First-principles data

Calculations on Al2PSb (space group Pmc21) (ε = +2.4% along [001], all other strain components zero) with DFT (PBEsol) (remark: without LO-TO splitting) yield a top optical phonon of 400 cm-1.
Calculations on MgZrNi4 (space group F-43m) with hybrid DFT (HSE06) yield a volume of 13 Å³/atom.
With SOGGA, we obtain for Zn4MgS4Se (space group R3m) a hole mass (harmonic mean over directions) of 0.401 m_e.
With DFT (PBEsol), we obtain for Al2Sr3As4 (space group C2/c) (at 0.5 GPa) (remark: doubtful) a mean electronic relative permittivity of 9.634 and a long-wavelength refractive index (mean over directions) of 3.104.
With r²SCAN+SOC, we obtain for HfSH2 (space group R3m) a volume of 11 Å³/atom.
With HSEsol, we obtain for YCo3B2 (space group P6/mmm) a density of states within about 0.2 eV of the Fermi level of 0.301 states/eV per atom.
With DFT (r2SCAN), we obtain for AlGa2YAs4 (space group I-42m) an energy of formation of -0.6 eV/atom.
Calculations on Ga2BaO4 (space group C2) with DFT (PBEsol) yield a mean electron mass of 0.36 m_e.
Calculations on LuYH4 (space group P4/mmm) (superlattice with a 1 + 1 repeat) with DFT (PBEsol) yield a computed band gap of 0.0 eV.
Calculations on CB4Cl6O (space group R3m) (at 4.5 GPa) with rev-vdW-DF2 yield a computed smallest direct gap of 3.850 eV.
Calculations on Ga2Zn2Pt2Sc (space group R-3m) with SCAN yield a density of states within about 0.2 eV of the Fermi level of 0.341 states/eV per atom.
Calculations on Sn5C4Ge (space group Cm) with DFT (PBEsol) yield a density of states within about 0.2 eV of the Fermi level of 0.097 states/eV per atom.
With DFT (PBEsol), we obtain for AlGaNi2 (space group P4/mmm) (remark: without LO-TO splitting) a top optical phonon of 333 cm-1.
With DD-RSH-CAM, we obtain for Ca2SiO4 (space group Pbam) a computed smallest direct gap of 7.035 eV.
Calculations on Co5PtCu6 (space group P-62m) with DFT (r2SCAN) yield a net moment of 0.8 μB/atom.
With DFT (r2SCAN), we obtain for Cu3In2GaO6 (space group C2/m) a density of 6.392 g/cm³, a mean distance to the nearest neighbour of 1.906 Å, a lattice constant a of 5.527 Å, a lattice constant b of 9.580 Å, a lattice constant c of 6.043 Å and a β of the conventional cell of 107.9 °.
With DFT (r2SCAN), we obtain for NiHf6Ge2 (space group P-62m) a lowest optical phonon at the zone centre (negative if imaginary) of 97.62 cm⁻¹.
Calculations on NiTaSi (space group F-43m) with DFT (PBEsol) yield an energy of formation of -0.4 eV/atom.
With PET-OMat-S+D3(BJ) (machine-learned potential), we obtain for NbAlO4 (space group I-4m2) a shear modulus (Hill average) of 61.56 GPa, a Young's modulus (Hill average) of 165.2 GPa, an elastic constant C11 of 351.8 GPa, an elastic constant C12 of 118.6 GPa, an elastic constant C13 of 115.2 GPa and an elastic constant C33 of 209.0 GPa.
With SCAN+rVV10, we obtain for AlB3As4 (space group R3m) a volume of 16 Å³/atom.
Calculations on Pt2S2SeTe (space group Pm) with r²SCAN+D3(BJ) yield a computed band gap of 0.0 eV.
With DFT (r2SCAN), we obtain for Cu3Ir4Ge2 (space group P-3m1) (remark: without LO-TO splitting) a top optical phonon of 250 cm-1.
With r²SCAN+SOC, we obtain for Al2Ga3InSb6 (space group Cm) a computed smallest direct gap of 0.283 eV.
Calculations on AlAgMg2Te4 (space group I-42m) with DFT (LDA) yield an energy of formation of -0.6 eV/atom.